First-principles data

orthorhombic Y2S3 (Pnma) | r2SCAN+rVV10 | net magnetization: 0.00 Bohr magnetons per atom
orthorhombic Mn2GeO6 (Cmmm) | r2SCAN | net magnetization: 0.00 Bohr magnetons per atom
tetragonal HfTiSiSe2 (P4/nmm) | r2SCAN (remark: the magnetic order is undecided) | net magnetization: 0.00 Bohr magnetons per atom
hexagonal ordered MoTe1.5Se0.5 (P-6m2) | r2SCAN+rVV10 | net magnetization: 0.00 Bohr magnetons per atom
triclinic SrPmCdF7 (P-1) | r2SCAN+rVV10 (remark: 4f moments left out) | net magnetization: 0.00 Bohr magnetons per atom
Ca2ThF6 (P63/mmc) | r2SCAN+rVV10 | net magnetization: 0.00 Bohr magnetons per atom
orthorhombic RbFe12Co14Ga4 (Cmcm) | r2SCAN (remark: the magnetic order is undecided) | net magnetization: 1.89 Bohr magnetons per atom
rhombohedral Al4Cr3Te10 (R3m) | r2SCAN+rVV10 (remark: the magnetic order is undecided) | net magnetization: 0.59 Bohr magnetons per atom